First-principles data

[rev-vdW-DF2] uncovered β-Ga2O3 (010) surface, ordered monolayer of the phosphonic acid C4H11O3P (R-PO(OH)2 → RPO3H* + H*, R = butyl, H* on a surface anion), 1.46 molecules per nm², 1 per cell (remark: this kind of calculation missed its lab check; such changes were mostly too negative; protons moved, so the layer isn't quite the equation's product): vacuum level shift ΔE_vac on coating, excluding band bending = -0.48 eV
[r²SCAN+rVV10 on rev-vdW-DF2 geometries] α-Al2O3 (surface orientation (1-102), no adsorbates), ordered monolayer of the carboxylic acid C19H38O2 (R-COOH → RCOO* + H*, R = octadecyl, H* on a surface anion), 2.74 molecules per nm², 2 per cell (remark: this kind of calculation missed its lab check; such changes were mostly too negative): vacuum level shift ΔE_vac on coating, excluding band bending = -1.06 eV
[BEEF-vdW on rev-vdW-DF2 geometries] unmodified platinum (111), ordered monolayer of the carboxylic acid C13H23F3O2 (R-COOH → RCOO* + ½ H2, R = 12,12,12-trifluorododecyl), 3.75 molecules per nm², 1 per cell (remark: this kind of calculation missed its lab check; such changes were mostly too negative): work function difference (coated minus uncoated) = -0.80 eV
[rev-vdW-DF2] bare Ni(111), ordered monolayer of the phosphonic acid C8H19O3P (R-PO(OH)2 → RPO3H* + ½ H2, R = octyl), 3.85 molecules per nm², 1 per cell (remark: this kind of calculation missed its lab check; such changes were mostly too negative): work function difference (coated minus uncoated) = -1.17 eV
[r²SCAN+rVV10 on rev-vdW-DF2 geometries] unmodified aluminum (111), ordered monolayer of the thiol C6H6S (R-SH → RS* + ½ H2, R = phenyl), 4.15 molecules per nm², 2 per cell (remark: this kind of calculation missed its lab check; such changes were mostly too negative; a thicker slab binds a little more weakly): work function difference (coated minus uncoated) = -0.75 eV
[optB88-vdW on rev-vdW-DF2 geometries] H-covered diamond(111) with one H per top C site, ordered monolayer of the alkene C8H8 (C-H* + R-CH=CH2 → C-CH2CH2R*, R = phenyl), 4.56 molecules per nm², 2 per cell (remark: this kind of calculation missed its lab check; such changes were mostly too negative): vacuum level shift ΔE_vac on coating, excluding band bending = -0.22 eV
[rev-vdW-DF2] adsorbate-free wurtzite-structure ZnO(10-10), ordered monolayer of the amine C10H6F17N (R-NH2 → RNH2*, R = 1H,1H,2H,2H-perfluorodecyl), 1.99 molecules per nm², 1 per cell (remark: this kind of calculation missed its lab check; such changes were mostly too negative): vacuum level shift ΔE_vac on coating, excluding band bending = -1.16 eV
[rev-vdW-DF2] uncoated GaN(10-10) substrate, ordered monolayer of the phosphonic acid C8H19O3P (R-PO(OH)2 → RPO3H* + H*, R = octyl, H* on a surface anion), 4.06 molecules per nm², 2 per cell (remark: this kind of calculation missed its lab check; such changes were mostly too negative; protons moved, so the layer isn't quite the equation's product): vacuum level shift ΔE_vac on coating, excluding band bending = 0.43 eV
[BEEF-vdW on rev-vdW-DF2 geometries] bare CoSi2(111), ending in a Si-Co-Si trilayer, ordered monolayer of the phosphonic acid C18H39O3P (R-PO(OH)2 → RPO3H* + ½ H2, R = octadecyl), 4.1 molecules per nm², 2 per cell (remark: this kind of calculation missed its lab check; such changes were mostly too negative; a proton has passed between the heads, so the equation gives their average form; includes a rearrangement of the surface): work function difference (coated minus uncoated) = -3.07 eV
[r²SCAN+rVV10 on rev-vdW-DF2 geometries] uncoated RuAl(110) substrate, ordered monolayer of the carboxylic acid C9H18O2 (R-COOH → RCOO* + ½ H2, R = octyl), 3.19 molecules per nm², 2 per cell (remark: this kind of calculation missed its lab check; r2SCAN+rVV10's magnetism here may be an artefact; such changes were mostly too negative): work function difference (coated minus uncoated) = -1.33 eV
[r²SCAN+rVV10 on rev-vdW-DF2 geometries] unmodified iridium (111), ordered monolayer of the carboxylic acid C3H6O2 (R-COOH → RCOO* + ½ H2, R = ethyl), 5.24 molecules per nm², 1 per cell (remark: this kind of calculation missed its lab check; such changes were mostly too negative): work function difference (coated minus uncoated) = -2.27 eV
[rev-vdW-DF2] bare WC(0001), ending in W, ordered monolayer of the carboxylic acid C7H6O2 (R-COOH → RCOO* + ½ H2, R = phenyl), 4.55 molecules per nm², 2 per cell (remark: this kind of calculation missed its lab check; such changes were mostly too negative): work function difference (coated minus uncoated) = -1.86 eV
[optB88-vdW on rev-vdW-DF2 geometries] bare rutile TiO2(110), ordered monolayer of the phosphonic acid C10H6F17O3P (R-PO(OH)2 → RPO3H* + H*, R = 1H,1H,2H,2H-perfluorodecyl, H* on a surface anion), 3.49 molecules per nm², 2 per cell (remark: this kind of calculation missed its lab check; sensitive to the slab's thickness; such changes were mostly too negative): vacuum level shift ΔE_vac on coating, excluding band bending = 0.80 eV
[BEEF-vdW on rev-vdW-DF2 geometries] unmodified copper (100), ordered monolayer of the carboxylic acid C13H10O2 (R-COOH → RCOO* + ½ H2, R = biphenyl-4-yl), 4.51 molecules per nm², 2 per cell (remark: this kind of calculation missed its lab check; such changes were mostly too negative): work function difference (coated minus uncoated) = -1.29 eV
[rev-vdW-DF2] bare monoclinic HfO2(001), ordered monolayer of the thiol C6H5F9S (R-SH → RS* + H*, R = 1H,1H,2H,2H-perfluorohexyl, H* on a surface anion), 2.53 molecules per nm², 2 per cell (remark: this kind of calculation missed its lab check; such changes were mostly too negative; the surface may rebuild to a lower form): vacuum level shift ΔE_vac on coating, excluding band bending = -0.13 eV
[optB88-vdW on rev-vdW-DF2 geometries] unmodified silver (111), ordered monolayer of the carboxylic acid C8H8O2 (R-COOH → RCOO* + ½ H2, R = benzyl), 3.97 molecules per nm², 2 per cell (remark: this kind of calculation missed its lab check; such changes were mostly too negative; noisy by about 0.05 eV): work function difference (coated minus uncoated) = -0.11 eV